Simulation summary

Ta2Pd (No. 129); HSE (remark: doubtful: it includes the strain energy of another functional's geometry); formation energy -0.35 eV per atom
In2MnHf2S6 (C2/m); SevenNet-l3i5 (machine-learned potential); formation energy -1.05 eV per atom
V4ZnC2S (No. 187); r²SCAN+D3(BJ)-ATM; formation energy -0.69 eV per atom
Fr2Cs2CuBr3 (No. 65); MS1; formation energy -1.30 eV per atom